Computed values

crystal; system; theory; magnetic moment summed over the atomic spheres of the GeCl at 16.19 fs [Bohr magnetons]; magnetic moment summed over the atomic spheres of the GeCl at 31.59 fs [Bohr magnetons]; magnetic moment summed over the atomic spheres of the GeCl at 51.39 fs [Bohr magnetons]; magnetic moment summed over the atomic spheres of the GeCl at 73.39 fs [Bohr magnetons]; magnetic moment summed over the atomic spheres of the GeCl at 99.79 fs [Bohr magnetons]; magnetic moment summed over the atomic spheres of the GeCl at 128.39 fs [Bohr magnetons]
initially bare Ge(100), with buckled dimers (p(2×2)), then modified (added HCl: 0.8 per nm²); recoil ejection of GeCl from the surface, kick along the outward normal to the group GeCl as a whole, which has 3 Ge-Ge bonds to the surface and whose Ge lies 2.04 Å below the highest atom, 1.28 nm² cell at 0 K, one trajectory after a recoil of 6.716 eV; r2SCAN molecular dynamics; 0.00; 0.00; 0.00; 0.06; 0.00; 0.00